Calculated properties

Task: estimate the PET-OMat-S (machine-learned potential) result for bromine on the selenium site (site 1 of 2) in MgGaAlSe$_2$Te$_2$ [P1, No. 1] (substituted fraction x = 1/10).
Answer: ΔE$_{sub}$ 0.3 eV

Task: estimate the DFT-HSE06 result for Rb$_3$TiCl$_6$ [R$\bar{3}$, No. 148].
Answer: atomic volume 33 Å³/atom

Task: estimate the r2SCAN-L result for ordered Ta$_{0.125}$Nb$_{0.875}$P [Cmm2, No. 35].
Answer: electronic DOS in a window of about ±0.4 eV centered on the Fermi energy 0.260 states/eV per atom

Task: estimate the BEEF-vdW result for Ti4Mo2Ge5 [C2/c].
Answer: electronic DOS in a window of about ±0.4 eV centered on the Fermi energy 0.643 states/eV per atom

Q: What does DFT-HSE06 give for CdInSbS [R3m, No. 160]?
A: The theoretical energy band gap is 0.3 eV.

Q: What does MACE-MPA-0 (machine-learned potential) give for a neutral copper vacancy in AgCuAl$_6$ [Fm$\bar{3}$m, No. 225] (32-atom cell, μ$_i$ = μ$_i$(pure element))?
A: The formation energy is 0.8 eV.

Q: What does DFT-r2SCAN give for a RuRh$_2$Co$_2$Al$_5$(010) slab [Cm, No. 8] (film thickness 6.2 Å)?
A: The electronic DOS in a window of about ±0.2 eV centered on the Fermi energy is 0.599 states/eV per atom.

Task: estimate the DFT-PBEsol result for CoAg [P$\bar{6}$m2, No. 187].
Answer: cell length a 2.693 Å and unit cell dimension c 13.07 Å